Simulation summary

With r2SCAN, we obtain for TiMnIrAl in I4̄m2 a K_0 of 164 GPa.
With r2SCAN, we obtain for Sc₁₆Ge₁₁I in P4̄ a K_0 of 82 GPa.
Calculations on Na₂PtCuSn₂ in P2₁/c with r2SCAN yield a K_0 of 57 GPa.
Calculations on Cs₂LiGe₃Sb in P2₁3 with r2SCAN yield a K_0 of 18 GPa.
Calculations on Gd₂MgHfO₆ in P2₁/m with r2SCAN yield a K_0 of 166 GPa.
With r2SCAN, we obtain for Zr₆Cu₃Bi₂Sb₇ in P4̄m2 a K_0 of 95 GPa.
With r2SCAN+rVV10, we obtain for ordered Sr₀.₅Ca₀.₅Te in R3̄m a K_0 of 39 GPa.
With r2SCAN, we obtain for Na₂CdSiSe₄ in Pc a K_0 of 30 GPa.
Calculations on BaVO₃Cl in Pnma with r2SCAN+rVV10 yield a K_0 of 63 GPa.
Calculations on Sc₄Ru₂ZnGa in P4/mmm with r2SCAN yield a K_0 of 120 GPa.
Calculations on Co16CP15 in Cm with PBEsol yield a K_0 of 219 GPa.
With r2SCAN, we obtain for Na₆Cu₇O₁₄ in C2/m a K_0 of 56 GPa.